Simulation summary

* α-cristobalite SiO2(101) with 4.9 single silanols per nm², reaction O-Co(iPr-amd)* + H2O → O-Co(OH)* + HiPr-amd (co-reactant's ligand exchange; following O-H* + Co(iPr-amd)2 → O-Co(iPr-amd)* + HiPr-amd; the grafted Co is bonded to one O and one OH of the surface; iPr-amd = N,N'-diisopropylacetamidinato), 1.63 nm² cell: rev-vdW-DF2//r²SCAN+rVV10 (remark: r2SCAN+rVV10 missed its lab check on barriers; a lower path may exist; the reference surface isn't in its lowest form; the reference surface relaxed to a lower form) forward reaction barrier from the adsorbed state 0.32 eV, ΔE‡ measured from the infinitely separated reactants -0.43 eV, energy barrier of the reverse surface reaction, from adsorbed products 0.39 eV, overall barrier height, largest energy difference between any state and a later, higher one, counting desorption 1.56 eV